Simulation summary

With RPBE//rev-vdW-DF2, we obtain for the reaction IrO(cod)* → Ir(cod)* + O* on Ir(100) (cod: 1,5-cyclooctadiene) (remark: this method puts whole depositions too far uphill) a ΔEr (each adsorbed species calculated separately) of -0.56 eV.
Calculations on the reaction AlH(CH3)2* → AlH(CH3)* + CH3* on Al-terminated RuAl(100) precovered with 1.9 chd per nm² (1.61 nm² cell, chd: 1,3-cyclohexadiene) with rev-vdW-DF2 (remark: this method puts whole depositions too far uphill) yield a ΔEr (each adsorbed species calculated separately) of 0.43 eV.
Calculations on the reaction Al(iPr-amd)(C2H5)2* → Al(iPr-amd)(C2H5)* + C2H5* on Al-terminated Ni2Al3(10-11) (iPr-amd: N,N'-diisopropylacetamidinate) with RPBE//rev-vdW-DF2 (remark: this method puts whole depositions too far uphill) yield a ΔEr (each adsorbed species calculated separately) of -1.21 eV.
With optB88-vdW//rev-vdW-DF2, we obtain for the reaction Al(CH3CH(CH2)CH3)(iPr-amd)* → Al(iPr-amd)* + CH3CH(CH2)CH3* on Al-terminated NiAl(100) (iPr-amd: N,N'-diisopropylacetamidinate) (remark: this method puts whole depositions too far uphill) a ΔEr (each adsorbed species calculated separately) of 0.00 eV.
Calculations on the splitting of surface-bound NH3 into surface-bound NH2 and H on the rhodium (111) surface already carrying 1.9 ethylcyclopentadienyl ligands per square nanometer (A = 1.57 nm²) with optB88-vdW//rev-vdW-DF2 (remark: not checked against measurements) yield a ΔEr (each adsorbed species calculated separately) of 0.04 eV.
Calculations on the reaction Zr(C2H5)CpCl2* → ZrCpCl2* + C2H5* on Al-terminated D023-ZrAl3(110) with RPBE//rev-vdW-DF2 (remark: this method puts whole depositions too far uphill; a bond is so stretched that an adsorbate may be little more than its pieces) yield a ΔEr (each adsorbed species calculated separately) of -0.82 eV.
Calculations on the reaction HF* + O* → OH* + F* on Al/Cu-terminated η2-CuAl(001) (axes b < c < a) with r2SCAN+rVV10//rev-vdW-DF2 (remark: not checked against measurements) yield a ΔEr (each adsorbed species calculated separately) of -1.76 eV.
Calculations on the reaction Ru(Me-amd)2(CO)2* + O* → Ru(Me-amd)2(CO)* + CO2* on Ru(0001) (Me-amd: N,N'-dimethylacetamidinate) with r2SCAN+rVV10//rev-vdW-DF2 (remark: this method puts whole depositions too far uphill) yield a ΔEr (each adsorbed species calculated separately) of 1.20 eV.